Simulation summary

Compound  Symmetry  Case  Functional  Remark  Result
L12 TiPt3  -  -3% uniaxial strain along [110], other dimensions held  PBEsol+D3(BJ)  doubtful  density of states within about 0.2 eV of the Fermi level 0.461 states/eV per atom; mean Fermi velocity 2.620 10⁵ m/s
MoCu3S4  P-43m, cubic  -  PBEsol+SOC  -  density of states within about 0.2 eV of the Fermi level 0.699 states/eV per atom; largest spin moment on one atom 0.502 μB; largest orbital moment on one atom, in size 0.045 μB
PtCoO2 delafossite  -  +1.5% uniaxial strain along [0001]  r²SCAN  -  density of states within about 0.2 eV of the Fermi level 0.165 states/eV per atom; mean Fermi velocity 6.209 10⁵ m/s; energy relative to the unstrained cell 4.317 meV/atom; uniaxial stress, positive in tension 8.925 GPa
NbWS4  R3m  -  TPSS  -  density of states within about 0.2 eV of the Fermi level 0.436 states/eV per atom
CoPt7  I4/mmm, tetragonal  +1.6% biaxial strain in the (001) plane, other dimensions held  GGA-PBEsol  -  density of states within about 0.2 eV of the Fermi level 1.439 states/eV per atom; spin polarisation near the Fermi level -24.52 %; largest spin moment on one atom 2.072 μB; mean in-plane stress, positive in tension 8.861 GPa
Sr2Ni6Sn  C2/m, monoclinic  +0.5% uniaxial strain along [100]  HSE  -  density of states within about 0.2 eV of the Fermi level 0.296 states/eV per atom; energy relative to the unstrained cell 0.099 meV/atom; uniaxial stress, positive in tension 0.238 GPa
bcc Mo  -  +1.2% uniaxial strain along [001]  r2SCAN+rVV10  -  density of states within about 0.2 eV of the Fermi level 0.568 states/eV per atom; mean Fermi velocity 8.358 10⁵ m/s; energy relative to the unstrained cell 3.092 meV/atom; uniaxial stress, positive in tension 5.099 GPa
MnCo2PtNi4  P4/mmm, tetragonal  -  vdW-DF-cx  -  density of states within about 0.2 eV of the Fermi level 1.431 states/eV per atom; spin polarisation near the Fermi level -33.02 %; largest spin moment on one atom 2.854 μB
Ti3NiS6  R-3, rhombohedral  +3% uniaxial strain along [1-100], other dimensions held  GGA-PBEsol  -  density of states within about 0.2 eV of the Fermi level 0.371 states/eV per atom; energy relative to the unstrained cell 7.018 meV/atom; uniaxial stress, positive in tension 4.823 GPa
WNiP  P-62m, hexagonal  -  rSCAN  -  density of states within about 0.2 eV of the Fermi level 0.674 states/eV per atom
CaCoRuGe2  I-4m2, tetragonal  +2.4% uniaxial strain along [001]  GGA-PBEsol  -  density of states within about 0.2 eV of the Fermi level 0.633 states/eV per atom; energy relative to the unstrained cell 3.345 meV/atom; uniaxial stress, positive in tension 2.635 GPa
Hf3B4  Immm, orthorhombic  at 15 GPa  r2SCAN+SOC  -  density of states within about 0.2 eV of the Fermi level 0.333 states/eV per atom
Sn2Pb3Si3  Amm2  -  AM05  doubtful: the k-mesh, or the interpolation on it, may be too coarse  density of states within about 0.2 eV of the Fermi level 0.136 states/eV per atom
ordered Ba0.5Sr0.5Sn2  P2/m, monoclinic  -  GGA-PBEsol  -  density of states within about 0.2 eV of the Fermi level 0.102 states/eV per atom
Co4Cu3  I4/mmm  -3% uniaxial strain along [100], other dimensions held  r²SCAN  -  density of states within about 0.2 eV of the Fermi level 0.619 states/eV per atom; spin polarisation near the Fermi level -58.33 %; largest spin moment on one atom 1.769 μB
Ta2TiVC3  Cm, monoclinic  -  GGA-PBEsol  -  density of states within about 0.2 eV of the Fermi level 0.444 states/eV per atom